Computed values

| Formula | Case | Functional | Si-Si distance at the transition state (a bond that the reaction forms) [Å] | H-Si distance at the transition state (a bond that the reaction forms) [Å] | Si-H distance at the transition state (a bond that the reaction breaks) [Å] | Lower bound on the transition state's imaginary frequency [cm-1] |
|---|---|---|---|---|---|---|
| otherwise H-covered Si(001)-2×1 with rebonded SB steps | reaction SiH3Cl(g) → SiH2Cl* + H* (dissociative adsorption) at the two atoms of the upper terrace's last dimer (bare Si and bare Si), 4.73 nm² cell | r2SCAN+rVV10 | 3.03 | 1.68 | 1.61 | 137 |